## HfO2 (Pca21, no. 29), complex formed by Hf-site Ta and Hf-site Y
HSE06 results
remark: some electrons of Ta_Hf–Y_Hf(-5) may be the host's own; Ta_Hf–Y_Hf(-5) may not be converged; some electrons of Ta_Hf(-4) may be the host's own
binding energy for Ta_Hf[4-] + Y_Hf[-] -> (Ta_Hf-Y_Hf)[5-] (positive means attraction): -0.40 eV